GeN₄Si₂ (P2₁/m, No. 11) was studied in LDA, where its calculated smallest direct gap equals 3.845 eV.

Within LDA, ordered CsCl₀.₅Br₀.₅ (P4mm, No. 99) is found to have a calculated smallest direct gap of 4.695 eV.

LaOCl (P4/nmm) was studied in PBE+D3(BJ)+SOC, where its calculated smallest direct gap equals 3.980 eV.

A sheet of InSbTe3 (+1% biaxial strain in its plane) was studied in PBE, where its calculated smallest direct gap equals 1.011 eV.

Li2SnF6 (P-31m) was studied in HSE06, where its calculated smallest direct gap equals 7.385 eV.

Al₆AsP₅ (P-4m2, No. 115) (under 3 GPa) was studied in PBE0@PBE, where its calculated smallest direct gap equals 2.781 eV.

cuprite cuprous oxide was studied in GW (G₀W₀@LDA), where its calculated smallest direct gap equals 1.372 eV. Experiment gives it a band gap of 2.1 eV (298 K).

Within PBEsol, ORbScSe (Pmm2, No. 25) is found to have a calculated smallest direct gap of 0.554 eV.